Calculated properties

optB88-vdW on rev-vdW-DF2 geometries gives an ordered monolayer of the amine C8H19N (R-NH2 → RNH2*, R = octyl) on pristine Cu(100) (surface density 3.94 molecules per nm², 1 in each cell) (remark: not checked against measurements) a SAM formation energy per molecule vs the unfunctionalized surface and gas-phase precursor (negative if exothermic) of -1.60 eV.
DFT-r2SCAN predicts that the complex formed by a H interstitial and an O self-interstitial in Ga1 In1 O4 Zn1 in No. 10 (ordered cation arrangement, net magnetization 1 μB (q = 0), 0 μB (q = -1)) (remark: one charge is never the lowest (negative U)) has a mass-weighted lattice relaxation ΔQ between the 0 and -1 charge states of 5.99 amu^½ Å and a largest single-atom relaxation between charge states 0 and -1 of 0.49 Å.
RPBE//rev-vdW-DF2 predicts that breakdown of CH3C(O)2CHC(CH3)O already adsorbed on rhodium (111) into CH3C(CH)O* and CH3C(O)O* has a forward activation barrier from the adsorbed reactant of 0.00 eV.
optB88-vdW//rev-vdW-DF2 gives the reaction SiF2N(CH3)2* → SiFN(CH3)2* + F* on Ru/Si-terminated CsCl-type RuSi(110) (remark: the same calculation in rev-vdW-DF2 missed its lab check) a forward activation barrier from the adsorbed reactant of 0.89 eV.
RPBE-D3//r²SCAN+rVV10 predicts that TaCl5 on amorphous SiO2 with 4.1 OH/nm² (non-dissociative adsorption, θ = 0.69 nm⁻²) (remark: the same calculation in r2SCAN+rVV10 missed its lab check; one small patch, and a learned potential made the glass; the surface is metastable, as it has a lower form) has an electronic adsorption energy ΔE_ads, exothermic negative of -0.96 eV.
r²SCAN+rVV10 gives the reaction O-H* + TiCl4 → O-TiCl3* + HCl at a full inhibitor layer of bis(dimethylamino)dimethylsilane (bound by SiMe2(NMe2)2 + H* → SiC4H12N* + C2H7N; 2.0 per nm²), less one molecule per cell, on amorphous TiO2 film surface with an areal OH density of 4.1/nm² (surface cell area 1.46 nm²) (remark: one patch of a glass that a learned potential made) a Bader charge of the reacting H atom at the transition state of 0.63 e, a Bader charge of the reacting Ti atom at the transition state of 2.13 e and a Bader charge of the reacting Cl atom at the transition state of -0.64 e.
DFT-r2SCAN gives a Zn atom (bonded to 4 O; 2.94 Å from the defect) at interstitial H (charge +1; as a hydroxyl; nearest metals Zn at 2.5 Å, Zn at 2.6 Å, In at 2.8 Å, Zn at 2.8 Å and Zn at 2.9 Å) in amorphous In-Ga-Zn-O (In:Ga:Zn = 1:1:2) (remark: such values missed their lab check; a learned potential made the glass) a ⁶⁷Zn NMR quadrupolar coupling parameter C_Q of -17.4 MHz and an asymmetry parameter η of the electric field gradient tensor of 0.48.
r²SCAN+rVV10 predicts that a free-standing (10-10) film of 12 cation layers cut from α (corundum, R-3c) Al2O3 (indexed on a 4.8 × 4.8 × 13.0 Å cell, with 3 NH3 taken up on each face per 62 Å² cell) (remark: not checked against measurements) has an avg. bond length (cation layer no. 1 from the surface, top/bottom avg.) of 1.874 Å, an avg. bond length (cation layer no. 2 from the surface, top/bottom avg.) of 1.894 Å, an avg. bond length (cation layer no. 3 from the surface, top/bottom avg.) of 1.893 Å, an avg. bond length (cation layer no. 4 from the surface, top/bottom avg.) of 1.900 Å, an avg. bond length (cation layer no. 5 from the surface, top/bottom avg.) of 1.899 Å and an avg. bond length (cation layer no. 6 from the surface, top/bottom avg.) of 1.898 Å.
ωB97M-V//PBE0-D3(BJ) gives the gas-phase reaction Zr(SiH3)(OMe)3 → Zr(OMe)3 + SiH3 (remark: not checked against measurements) a DH_298 (bond dissociation enthalpy) of 260.6 kJ/mol, a reaction free energy at 298 K and 1 bar of 213 kJ/mol, a reaction free energy at 500 K and 1 bar of 178 kJ/mol and a reaction free energy at 700 K and 1 bar of 144 kJ/mol.
ωB97M-V//PBE0-D3(BJ) gives the gas-phase reaction TiF4(NH2Me) → TiF4 + MeNH2 (remark: not checked against measurements) a DH_298 (bond dissociation enthalpy) of 85.9 kJ/mol, a reaction free energy at 298 K and 1 bar of 42 kJ/mol, a reaction free energy at 500 K and 1 bar of 12 kJ/mol and a reaction free energy at 700 K and 1 bar of -18 kJ/mol.
TASK gives an O vacancy with added Cl near the interface of amorphous SiO2 on amorphous InGaZnO4 (1.2 Å into the amorphous InGaZnO4 from interface 2) (remark: one site in one model; shallow levels aren't counted) a stable charge state q for any EF in the a-InGaZnO4 gap of 1 e.
r²SCAN+rVV10//rev-vdW-DF2 predicts that breakdown of MoO(C2H4)Cl3 already adsorbed on molybdenum (110) into MoOCl3* and C2H4* (remark: the same calculation in rev-vdW-DF2 missed its lab check; only an estimate, as no saddle converged) has a forward activation barrier from the adsorbed reactant of 1.34 eV.
r²SCAN+rVV10 predicts that the reaction PH3(g) + Cl* → PH2* + HCl(g) (exchange with a surface group; the two bonds swap partners) at a surface Ge atom next to Ge on (2×1) phase of Cl-covered Si(001) (2.36 nm² supercell) has a length of the newly formed P-Ge bond in the product of 2.33 Å.
RPBE//rev-vdW-DF2 predicts that Al(CH3)ClI(a) → AlClI(a) + CH3(a), Al3Sc(111), Al/Sc termination has a forward activation barrier from the adsorbed reactant of 1.04 eV and a TS energy vs. gas-phase reactant of -0.04 eV.
DFT-PBEsol predicts that monoclinic ZrO2 (space group P21/c) with 6.25% Ge on the cation sublattice, the dopants stacked plane by plane in adjacent cation planes perpendicular to the c axis of the polar phase (variable-cell relaxation to zero stress, Zr30Ge2O64 supercell) (remark: not checked against measurements) has an ε∞ (mean) of 5.27.
harmonic transition-state theory on r²SCAN+rVV10//rev-vdW-DF2 predicts that the reaction RuCp2* + O* → Ru(Cp)* + cyclo[CH(O)CHCHCHCH]* on Ru(10-15) (remark: the same calculation in rev-vdW-DF2 missed its lab check on barriers; only an estimate, as no saddle converged) has a log10 k_fwd (s⁻¹ per site, unit coverages) at 200 °C of -11.7, a log10 k_fwd (s⁻¹ per site, unit coverages) at 300 °C of -7.6, a log10 k_fwd (s⁻¹ per site, unit coverages) at 400 °C of -4.7 and a log10(k_rev/s⁻¹) at 300 °C, per site at unit coverages of -8.4.
CCSD(T)//ωB97X-D3(BJ) gives the reaction ZrOBr2(g) → ZrBr2(g) + O(g) (remark: not checked against measurements) a 0 K bond dissociation energy of 7.73 eV.
DFT-r2SCAN gives an O atom (bonded to 3 In and 1 Zn; 3.11 Å from the defect) at an O vacancy (charge +2; the missing O was bonded to 3 In and 1 Zn; nearest metals Zn at 1.9 Å, In at 2.3 Å, In at 2.6 Å, In at 2.7 Å and In at 3.2 Å) in amorphous In-Zn oxide (In:Zn = 2:1) (remark: not checked against measurements; a learned potential made the glass; without the cell's charged background, about 0.2 eV higher per unit of positive charge; with the core hole its sign may differ) an initial-state O 1s core-level shift (CLS) from the mean O binding energy in the defect-free film of -0.07 eV and a defect-induced initial-state shift in the O 1s binding energy of the same atom of 0.00 eV.
ωB97M-V//ωB97X-D3(BJ) predicts that gaseous MoSF (name: fluorosulfidomolybdenum) has a cation energy change on optimisation from the neutral molecule's geometry of -0.24 eV.
transition-state theory on HSE06-D3(BJ)//r²SCAN+rVV10 with a ωB97M-V cluster correction gives the etch step (*Si)SiF3 + HF(g) → *SiH + SiF4(g) (HF breaking the last Si-Si back bond; once the site has reacted with 2 F2) on F/Si(110) at a coverage of one F on every top-layer Si atom (cell area 1.25 nm²) (remark: r2SCAN+rVV10 missed its lab check on barriers; a higher saddle may lie on the way; a lower path may exist) a log10 of the forward rate per vacant site (s⁻¹) from the gas at a reactant partial pressure of 1 Torr and 25 °C of -26.2, a log10 of the forward rate per vacant site (s⁻¹) from the gas at a reactant partial pressure of 1 Torr and 250 °C of -13.9, a log10 of the forward rate per vacant site (s⁻¹) from the gas at a reactant partial pressure of 1 Torr and 600 °C of -7.3 and a log10 of the rate constant in s⁻¹ for passage from the adsorbed state through the TS at 25 °C of -19.4.
HSE06 ΔSCF on r²SCAN geometries gives the complex formed by O replacing C and an O interstitial in 4H-SiC (4H polytype, charge +2, on the C site with 4 Si at 1.88 to 1.90 Å, atom: O with 3 Si at 1.80 to 1.83 Å and 1 O at 2.24 Å, part of the defect) (remark: such values missed their lab check) an O 1s BE shift referenced to the oxygen-on-carbon defect with charge +2 of -0.16 eV.
ωB97M-V//ωB97X-D3(BJ) predicts that dissociative electron capture by SeH(NCO) in the gas phase giving SeH + NCO⁻ (remark: not checked against measurements) has a 0 K thermochemical threshold energy of -1.05 eV.
r²SCAN+rVV10 gives MoO2Cl2 on clean CoSi2(111) with a Si-Co-Si trilayer termination (non-dissociative adsorption, θ = 0.91 nm⁻²) (remark: partly dissociated, with a bond stretched by over 18%) a distortion energy of the surface on adsorption of 0.89 eV, an adsorbate strain energy (distortion/interaction analysis) of 8.85 eV, an adsorbate-surface interaction energy relative to the deformed fragments of -13.18 eV, a nonlocal correlation contribution to the adsorption energy (dispersion) of -0.59 eV, a ΔZPE of adsorption of 0.04 eV and a highest-frequency harmonic mode of the adsorbate of 798 1/cm.
LAK + Boltzmann transport with a constant mean free path gives Ba2 Na1 O1 in No. 67 (structure optimized with r2SCAN, axes chosen so that b > c > a) (remark: the same calculation in r2SCAN missed its lab check; without dispersion, so weakly bound layers or chains may lie too far apart) a Hall carrier concentration nH at 295 K (from the magnitude of the mean RH) of 5.38 ×10²² cm⁻³ and a Hall mobility per nm of mean free path at 295 K of 0.294 cm2/V·s.
ωB97M-V//ωB97X-D3(BJ) predicts that the electron-impact fragmentation of SiBr2 gas into the cation SiBr⁺ and the atomic anion Br⁻ (remark: not checked against measurements) has a 0 K thermochemical threshold energy of 7.57 eV.
transition-state theory on rev-vdW-DF2//r²SCAN+rVV10 predicts that tetrakis(dimethylamido)hafnium adsorbed on a full inhibitor layer of 1,2,4-triazole (bound by triazole → C2H3N3*; 2.7 per nm²), less one molecule per cell, on bare W(110) surface (at a gas pressure of 10 Pa, in a 1.48 nm² simulation cell) (remark: not checked against measurements; with estimated vibrations) has a log10 θeq of the intact molecule at 250 °C, neglecting reactions of -3.0.
DFT-HSE06 gives interstitial H near the Si4O5N2/Si(001) interface (interface 1, 1.3 Å deep in Si, 1 bonded Si neighbours when charged +1, 1 when charged -1) (remark: one site in one model; this method missed its lab check) a Fermi-contact term A_iso for Si-29, atom of highest spin density, q = 0 of -134.9 MHz.
DFT-r2SCAN gives an In atom (bonded to 5 O at 2.02 to 2.31 Å) in amorphous In-Ga oxide (In:Ga = 3:1) (defect-free, quenched sample 1) (remark: such values missed their lab check, which had only other elements; a learned potential made the glass) a C_Q(¹¹⁵In) of 180 MHz and an asymmetry parameter η of the electric field gradient tensor of 0.82.
ωB97M-V//ωB97X-D3(BJ) gives the gas-phase dissociative ionization e⁻ + CoMe(CO)2 → CoMe(CO) + CO⁺ + 2 e⁻ (remark: not checked against measurements) a 0 K thermochemical threshold energy of 14.96 eV.
r²SCAN+rVV10 predicts that a supported cluster of 6 nickel atoms on bare β-Mo2N(001) (most stable configuration found, no reaction with the surface) (remark: this method missed its lab check; rests on an intact structure that is metastable against reacting with the surface; the slab's magnetism may be an artefact) has an energy cost of dividing into two surface-bound clusters with 3 and 3 atoms of 0.12 eV.
harmonic transition-state theory on RPBE//rev-vdW-DF2 gives the elementary step Ta(CH3O)* + H* → Ta* + CH3OH* on TaSi2(10-12) with Si termination (remark: the saddle is only one stage's, and another may be higher; DFT didn't follow the whole path) a log10 k_fwd (s⁻¹ per site, unit coverages) at 200 °C of -13.5, a log10 k_fwd (s⁻¹ per site, unit coverages) at 300 °C of -8.9, a log10 k_fwd (s⁻¹ per site, unit coverages) at 400 °C of -5.6 and a log10(k_rev/s⁻¹) at 300 °C, per site at unit coverages of 13.1.
harmonic transition-state theory on rev-vdW-DF2 predicts that CH3CCHCCH2(a) → CH3CCHCCH(a) + H(a) on IrAl(110)-Al/Ir (remark: this method missed its lab check on barriers) has a log₁₀ of the forward rate constant kf (s⁻¹) at 200 °C of 9.0, a log₁₀ of the forward rate constant kf (s⁻¹) at 300 °C of 9.7, a log₁₀ of the forward rate constant kf (s⁻¹) at 400 °C of 10.2 and a log10(k_rev/s⁻¹) at 300 °C, per site at unit coverages of 4.6.